Calculated properties

DyPt3Be2 [#191] by r2SCAN -> shear modulus 103 GPa, Young's modulus 259 GPa
NaCaTi2VSiO10 [#5] by r2SCAN -> shear modulus 55.7 GPa, Young's modulus 140 GPa
CuAu2NbS4 [#111] by r2SCAN -> shear modulus 22 GPa, Young's modulus 56 GPa
PrAgSn [#186] by r2SCAN -> shear modulus 41 GPa, Young's modulus 104 GPa